Simulation summary

the reaction Rh(CH2CHCH2)(CH2CHCH)* → Rh(CH2CHCH2)* + CH2CHCH* on Rh(100) by RPBE//rev-vdW-DF2 → activation barrier from the adsorbed reactant 0.09 eV
the reaction Ru(EtCp)(dmpd)* → Ru(CH3C(CH)CHC(CH2)CH3)(EtCp)* + H* on Ru(10-15) precovered with 11.8 H per nm², 1.69 nm² cell, dmpd: 2,4-dimethylpentadienyl by r2SCAN+rVV10//rev-vdW-DF2 (remark: the same calculation in rev-vdW-DF2 missed its lab check on clean surfaces' barriers) → activation barrier from the adsorbed reactant 0.12 eV, energy of the transition state relative to the gas-phase reactant -3.17 eV, energy of the transition state less that on the clean surface, both relative to the gas 1.17 eV
loss of a C atom from CC(O)CC(O)O* to the Ir(100) surface, leaving OC(O)CCO* + C* by optB88-vdW//rev-vdW-DF2 (remark: the same calculation in rev-vdW-DF2 missed its lab check) → activation barrier from the adsorbed reactant 0.94 eV